First-principles data

intermetallic MnCo₃Ni (Cm) / MACE-MPA-0 (machine-learned potential) / G_H 89.96 GPa / VRH-averaged elastic modulus E 226.1 GPa / highest Γ-point phonon frequency of the simulation cell 223.9 cm⁻¹ / alloy formation enthalpy from the I4/m parent compounds MnNi₄ and MnCo₄ 11.35 meV atom⁻¹ / ν_VRH 0.257 / v_L (polycrystal) 5.665 km/s
cadmium mercury zinc telluride CdHgZnTe₃ (Cm) / Stillinger-Weber (force field) / G_H 17.82 GPa / VRH-averaged elastic modulus E 47.29 GPa / ν_VRH 0.327 / v_L (polycrystal) 3.239 km/s / S-wave velocity of the polycrystalline material 1.643 km/s / Debye temperature from elastic constants 172.8 K
intermetallic HfPtGa (P6₃/mmc) / MACE-MPA-0 (machine-learned potential) / G_H 54.44 GPa / VRH-averaged elastic modulus E 146.3 GPa / elastic stiffness c11 297.0 GPa / elastic stiffness c12 163.9 GPa / elastic stiffness c13 97.51 GPa / elastic stiffness c33 177.0 GPa
PbCdSTe (Cm) / PBEsol / G_H 20.95 GPa / VRH-averaged elastic modulus E 56.10 GPa / ν_VRH 0.339 / v_L (polycrystal) 3.364 km/s / S-wave velocity of the polycrystalline material 1.661 km/s / Debye temperature from elastic constants 186.9 K
titanium molybdenum indium carbide TiMoInC (P6̄m2) / PET-OMAD-S (machine-learned potential) / G_H 84.37 GPa / VRH-averaged elastic modulus E 212.5 GPa / elastic stiffness c11 254.3 GPa / elastic stiffness c12 92.01 GPa / elastic stiffness c13 93.87 GPa / elastic stiffness c33 257.2 GPa
Sr2AlO4 (I4/mmm) / HSE06 / G_H 61.93 GPa / VRH-averaged elastic modulus E 158.3 GPa / elastic stiffness c11 181.7 GPa / elastic stiffness c12 82.06 GPa / elastic stiffness c13 81.28 GPa / elastic stiffness c33 223.8 GPa
intermetallic Ta₆MoRh (Cmmm) / PET-MAD-S 1.6 (machine-learned potential) / G_H 70.66 GPa / VRH-averaged elastic modulus E 185.8 GPa / ν_VRH 0.315 / v_L (polycrystal) 4.087 km/s / S-wave velocity of the polycrystalline material 2.126 km/s / Debye temperature from elastic constants 275.2 K
GaGeBi (R-3m) / MACE-MPA-0 (machine-learned potential) / G_H 12.70 GPa / VRH-averaged elastic modulus E 34.53 GPa / elastic stiffness c11 54.00 GPa / elastic stiffness c12 30.70 GPa / elastic stiffness c13 32.04 GPa / elastic stiffness c33 77.05 GPa
CaMgPtGaO6 (R3) / MACE-MPA-0 (machine-learned potential) / G_H 48.54 GPa / VRH-averaged elastic modulus E 130.7 GPa / elastic stiffness c11 232.0 GPa / elastic stiffness c12 129.3 GPa / elastic stiffness c13 99.50 GPa / elastic stiffness c33 175.6 GPa
intermetallic NiPd₃Ag (C2/c) / SevenNet-l3i5 (machine-learned potential) / G_H 47.53 GPa / VRH-averaged elastic modulus E 129.9 GPa / highest Γ-point phonon frequency of the simulation cell 210.4 cm⁻¹ / alloy formation enthalpy from the Immm parent compounds Pd₄Ag and Ni₄Ag 46.37 meV atom⁻¹ / ν_VRH 0.367 / v_L (polycrystal) 4.590 km/s
NiGeO₃ (R3̄) / HSEsol / G_H 113.1 GPa / VRH-averaged elastic modulus E 292.0 GPa / elastic stiffness c11 425.3 GPa / elastic stiffness c12 178.6 GPa / elastic stiffness c13 138.5 GPa / elastic stiffness c33 350.1 GPa
Al₂B₆N₅P₃ (P3m1) / GFN1-xTB (tight binding) / G_H 103.0 GPa / VRH-averaged elastic modulus E 261.7 GPa / elastic stiffness c11 322.4 GPa / elastic stiffness c12 132.2 GPa / elastic stiffness c13 91.88 GPa / elastic stiffness c33 437.5 GPa
intermetallic Fe₄RuIrAl₆ (I4/mmm) / SevenNet-l3i5 (machine-learned potential) / G_H 98.40 GPa / VRH-averaged elastic modulus E 256.1 GPa / highest Γ-point phonon frequency of the simulation cell 391.7 cm⁻¹ / ν_VRH 0.301 / v_L (polycrystal) 6.735 km/s / S-wave velocity of the polycrystalline material 3.593 km/s
lutetium tantalum sulfide LuTaS₄ (C2/c) / PBEsol / G_H 38.48 GPa / VRH-averaged elastic modulus E 100.3 GPa / ν_VRH 0.303 / v_L (polycrystal) 4.532 km/s / S-wave velocity of the polycrystalline material 2.411 km/s
palladium copper gallium arsenide Pd₄CuGaAs (P4/mmm) / SevenNet-0 (machine-learned potential) / G_H 28.30 GPa / VRH-averaged elastic modulus E 79.56 GPa / elastic stiffness c11 171.5 GPa / elastic stiffness c12 116.4 GPa / elastic stiffness c13 130.4 GPa / elastic stiffness c33 168.6 GPa
intermetallic Zr₂CoNi (P2₁/m) / MACE-MPA-0 (machine-learned potential) / G_H 36.90 GPa / VRH-averaged elastic modulus E 101.1 GPa / ν_VRH 0.370 / v_L (polycrystal) 4.891 km/s / S-wave velocity of the polycrystalline material 2.218 km/s / Debye temperature from elastic constants 291.8 K